Calculated properties

Si0.5Ge0.5(100)-(2×1), with one H on each dimer atom, band of the Ge-H stretch of GeH bonded to Ge and two Si (one mode per cell) at the reacting site before the step Si-H* + Hf(NMe2)4 → Si-Hf(NMe2)3* + HNMe2, 1.2 nm² cell; r²SCAN+rVV10 (remark: not checked against measurements; this method's intensities are noisy on Si and Ge, and weak ones by twofold or more; one random arrangement of the alloy); IIR per cell (E ⊥ surface): 36 km/mol
gas-phase reaction ZrBr4 + H2O → ZrBr3(OH) + HBr; PBE0-D3(BJ); size of the imaginary frequency along the reaction coordinate at the transition state: 408 1/cm; dTS(O-H), breaking bond: 1.437 Å; dTS(Zr-Br), breaking bond: 3.018 Å; Br-H distance of the forming bond at the TS: 1.540 Å; Zr-O distance of the forming bond at the TS: 2.006 Å
C–H bond cleavage of C5H6* to C5H5* and H* over Al-terminated Al3Ti(110); r²SCAN+rVV10//rev-vdW-DF2 (remark: not checked against measurements); surface reaction energy ΔE, each adsorbate in its own cell: -0.15 eV
amorphous InGaZnO4 of low density (5.24 g/cm³), O atom (bonded to 3 In and 1 Zn at 1.96 to 2.35 Å), defect-free, quenched sample 3; DFT (r2SCAN) (remark: such values missed their lab check; a learned potential made the glass); C_Q (e²qQ/h) of ¹⁷O: 2.86 MHz; EFG asymmetry parameter η: 0.36
low quartz (silica), interstitial boron atom, charge +2, spin 1/2, about C1 symmetry, nucleus: O with 1 B at 1.52 Å and 2 Si at 1.70 to 1.75 Å, 1.52 Å from the atom with the most spin; hybrid DFT (HSE06) (remark: this charge is never the stable one); p-projected spin magnetization within the atom's PAW sphere: 0.028 electrons
amorphous oxide with a metal composition of In:Ga:Zn = 1:2:1, O atom (bonded to 1 In, 1 Ga and 1 Zn; 2.98 Å from the defect) at an O vacancy (charge 0; the missing O was bonded to 1 In, 2 Ga and 1 Zn; nearest metals Ga at 1.6 Å, In at 1.7 Å, Ga at 2.1 Å, Zn at 2.5 Å and Zn at 3.6 Å); DFT (r2SCAN) (remark: not checked against measurements; a learned potential made the glass; with the core hole its sign may differ); initial-state O 1s core-level shift (CLS) from the mean O binding energy in the defect-free film: -0.42 eV; initial-state ΔBE(O 1s) vs. the same atom without the defect: -0.37 eV
NH2/NH-terminated β-Si3N4(0001) (6.0 NH2 nm⁻², 6.0 NH nm⁻²), band of the antisymmetric N-H stretch of weakly hydrogen-bonded NH2 bonded to Si (3 modes per cell) at the reacting site before the step N-H* + Hf(OMe)4 → N-Hf(OMe)3* + MeOH, 1.5 nm² cell; DFT-PBEsol (remark: not checked against measurements; rough, from few k-points); total in-plane IR intensity per cell (both components added): 110 km/mol
polar o-HfO2 co-doped on the cation sublattice with Al (3.12%) and Ta (3.12%), stress-free, one quasi-random Hf30AlTaO64 cell, uniform polarization reversal with the polar and spacer layers swapping roles; DFT (r2SCAN) (remark: the same calculation in r2SCAN+rVV10 missed its lab check; real films switch at far lower fields); forward-switching intrinsic Ec, from the steepest gradient of the energy–polarization path: 17.4 MV/cm; intrinsic Ec from the steepest slope of the path (backward): 16.3 MV/cm
an isolated pair of neutral Na and Re atoms, lowest electronic state found, head-on collision, by centre-of-mass energy; scalar-relativistic ωB97M-V (remark: not checked against measurements; lacks spin-orbit coupling, which matters here); distance of closest approach at 1 eV: 2.232 Å; distance of closest approach at 3 eV: 1.939 Å; distance of closest approach at 10 eV: 1.579 Å; distance of closest approach at 30 eV: 1.287 Å; distance of closest approach at 100 eV: 0.993 Å
MoO2F* → MoOF* + O* on Mo(111); rev-vdW-DF2; dTS(Mo-O), breaking bond: 3.43 Å; ν_imag of the transition state (magnitude, slab frozen): 67 1/cm; net charge on the adsorbate at the saddle point (Bader partitioning): -1.94 e; ΔE_ZPE‡ for the forward reaction: -0.02 eV
gas-phase complex formed between AlCl3 and (CH3)3CNH2 before protolysis releases HCl and leaves Al((CH3)3CNH)Cl2, singlet; ωB97X-D3(BJ); H–Cl distance (bond formed in the reaction): 2.87 Å; Mayer bond order for the hydrogen–chlorine bond established in the course of the reaction: 0.00
Ga(OH)2(H2O)–NH2 + H3O⁺(aq) (Ga–N acid hydrolysis, GaN cluster model), 3 further explicit waters, etchant at 1 mol/L, hydrolysis; PBE0-D3(BJ)/SMD//B3LYP-D4 (remark: this method missed its lab check; the metal has fewer neighbors than in many solids, so may react far more easily than its film; the metal may hold too few waters; ωB97M-V's barriers on metals are below measured ones); Gibbs free energy of activation ΔG‡ at 25 °C for the greatest climb from the reactants or any previously reached minimum: 46.2 kJ/mol; log10 of the per-bond transition state theory rate in s⁻¹ at 25 °C in 1 M etchant: 4.7
the reaction CH2NC* + O* → CHNC* + OH* on Co(0001); optB88-vdW//rev-vdW-DF2 (remark: the same calculation in rev-vdW-DF2 missed its lab check); activation barrier from reactants adsorbed at infinite separation: 1.39 eV
m-hafnium oxide, interstitial hydrogen atom next to substitutional aluminum on the hafnium site, charge -1, spin 1/2, about C1 symmetry, nucleus: Hf with 7 O at 2.05 to 2.36 Å and 1 H at 2.56 Å, with the most spin; hybrid DFT (HSE06) (remark: hardly checked against measurements for such a metal; this charge is never the stable one; the orbital term is left out, and may be large; the isotropic part lacks core polarization); ¹⁷⁷Hf A-tensor eigenvalue of smallest magnitude: -3.95 MHz; ¹⁷⁷Hf principal hyperfine coupling constant (middle by magnitude): -19.6 MHz; largest-magnitude principal value of the ¹⁷⁷Hf hyperfine tensor: -28.9 MHz
gas-phase elimination of an atomic fluorine anion from ClF2⁻ to leave ClF; ωB97M-V//ωB97X-D3(BJ) (remark: not checked against measurements); ΔE_diss(0 K): 2.05 eV
tetragonal (P42/nmc) ZrO2 doped with 25 at.% Sn (cation basis), stress-free, one quasi-random Zr24Sn8O64 cell; DFT-PBEsol (remark: not checked against measurements; the tetragonal cell is distorted, and is tetragonal only on average); shortest pseudocubic lattice parameter: 5.072 Å; middle pseudocubic lattice parameter: 5.091 Å; largest of the three pseudocubic cell lengths: 5.273 Å
chlorine substituted for silicon at the (011) twin boundary in MnP-structured NiSi, most stable site, one solute atom per 0.66 nm²; DFT (r2SCAN); distance from the Cl solute to the nearest Ni atom: 2.26 Å; distance from the Cl solute to the nearest Si atom: 2.88 Å; net Bader charge of the Cl solute: -0.58 e; volume of the Voronoi polyhedron around the Cl solute: 13.8 Å³
(6 -1 -5 -9)/(-2 5 -3 -11) asymmetric grain boundary (57°) in hcp Ru; DFT-PBEsol (remark: not checked against measurements); grain-boundary energy γGB: 2.22 J/m2
amorphous Al2O3 with 7.2 OH per 100 Å² of surface, Mo(C6H6)2 adsorbed on a full inhibitor layer of aniline (bound by aniline + OH* → C6H6N* + H2O; 4.5 per nm²), less one molecule per cell,, 1.11 nm² cell, gas at 10 Pa; transition-state theory on rev-vdW-DF2//r²SCAN+rVV10 (remark: not checked against measurements; a structure isn't fully relaxed; one patch of a glass that a learned potential made; the slab has a lower form; with estimated vibrations); log10(equilibrium coverage) of the molecularly adsorbed species at 250 °C, as a fraction of sites and with reactions neglected: -7.8
amorphous oxide with a metal composition of In:Ga:Zn = 1:1:2, O atom (bonded to 1 Ga and 2 Zn; 3.29 Å from the defect) at an O vacancy holding one H (charge +1; as H on metal; the missing O was bonded to 2 In and 2 Zn; nearest metals In at 1.9 Å, Zn at 2.5 Å, In at 2.6 Å, Zn at 3.0 Å and Zn at 3.4 Å); HSE06 on r²SCAN geometries (remark: such values missed their lab check; a learned potential made the glass); C_Q (e²qQ/h) of ¹⁷O: 4.98 MHz
fcc rhodium, diffusion of the Ta(Rh)-V(Rh) complex, path: the lowest for long-range travel; DFT-PBEsol (remark: a rival form or path lies close; this method missed its lab check); lowest principal value of the elastic dipole difference, saddle point minus orientation-averaged ground state (positive = expansive): -1.8 eV; middle principal value of the elastic dipole difference between the transition state and the orientational average of the ground state, positive for expansion: 2.9 eV; largest principal value of the saddle-point elastic dipole tensor relative to the orientationally averaged ground-state dipole tensor (positive for lattice expansion): 14.5 eV
polar orthorhombic (Pca21) HfO2 with Sr on 3.12% of the cation sites and compensating vacancies on 1.56% of the O sites, clamped to the polar phase's (111) plane at +1% biaxial strain, in its own lowest orientation, one quasi-random Hf31SrO63 cell; DFT-PBEsol (remark: not checked against measurements); energy relative to the polar o-phase (Pca2_1) film: 0.0 meV per formula unit
carbon (Fd-3m), substitutional aluminum dopant, net spin 1 μB at charge 0 and 0 μB at charge -1; DFT (r2SCAN) (remark: this method missed its lab check); charge-state transition level (0/−) referenced to the VBM: 0.58 eV; charge-state transition level (0/−) under the CBM: 3.78 eV
gaseous InMe2(OH), name: hydroxodimethylindium; ωB97M-V//ωB97X-D3(BJ) (remark: not checked against measurements); vertical ionization potential: 9.66 eV; adiabatic ionization potential: 8.67 eV; EA_ad: 0.40 eV; vertical detachment energy (VDE) of the anion: 1.21 eV
amorphous In-Zn oxide (In:Zn = 2:1), In atom (bonded to 4 O and 1 H; to 5 O without the defect; 1.88 Å from the defect) at an O vacancy holding two H (charge 0; as two H on metals; the missing O was bonded to 2 In and 2 Zn; nearest metals In at 2.1 Å, Zn at 2.2 Å, Zn at 2.3 Å, In at 2.3 Å and Zn at 3.3 Å); LAK on r²SCAN geometries (remark: such values missed their lab check, which had only other elements; a learned potential made the glass); C_Q(¹¹⁵In): 259 MHz
the gas-phase reaction Al(N(CH3)2)2Br → AlH(N(CH3)2)Br + CH3NCH2; r²SCAN+rVV10//PBE0-D3(BJ) (remark: the same calculation in ωB97M-V missed its lab check on main-group barriers; the saddle lies below the separated products); activation enthalpy ΔH‡ at 298 K, one step: 158.6 kJ/mol
surface step Al(CH3)3I* + Cu* ⟶ Al(CH3)2I* + Cu(CH3)* on θ-CuAl2(001) terminated by Al; RPBE//rev-vdW-DF2 (remark: this method puts whole depositions too far uphill; the surface itself rearranges); surface reaction energy ΔE, each adsorbate in its own cell: -0.39 eV
gas-phase dissociative electron attachment e⁻ + Ti(iPr)Cl3 → Ti(iPr)Cl2 + Cl⁻; ωB97M-V//ωB97X-D3(BJ) (remark: not checked against measurements); thermodynamic threshold energy at 0 K: 0.54 eV
Si(001)-(2×1):H surface, apart from the reacting sites, reaction SiH2CH3* + H* → SiH2* + CH4(g) (elimination from an adsorbed fragment; the group's CH3 leaves with the other site's H) at the two atoms of one dimer (Si-SiH2CH3 and Si-H), 2.36 nm² cell; HSE06-D3(BJ)//r²SCAN+rVV10 (remark: not checked against measurements; may be too high, as the path was followed without spin; the path's product lies well above the lowest); energy barrier of the reverse surface reaction, from adsorbed products: 0.65 eV
an isolated pair of neutral Li and Cu atoms, lowest electronic state found, head-on collision, by centre-of-mass energy; scalar-relativistic Hartree-Fock (remark: not checked against measurements); distance of closest approach at 1000 eV: 0.2631 Å; distance of closest approach at 3000 eV: 0.1554 Å
gaseous SnEtCl, name: chloro(ethyl)tin; ωB97M-V without VV10//ωB97X-D3(BJ); electric dipole moment: 2.88 D
gas-phase reaction Te(NMe2)2 + H2O → Te(NMe2)(OH) + HNMe2; transition-state theory on ωB97M-V//PBE0-D3(BJ) (remark: not checked against measurements; the barrier from the reactants' complex may be much higher); base-10 logarithm of the per-molecule reaction rate in s⁻¹ at 200 °C and p(co-reactant) = 100 Pa: -1.9; base-10 logarithm of the per-molecule reaction rate in s⁻¹ at 300 °C and p(co-reactant) = 100 Pa: -1.1; base-10 logarithm of the per-molecule reaction rate in s⁻¹ at 400 °C and p(co-reactant) = 100 Pa: -0.5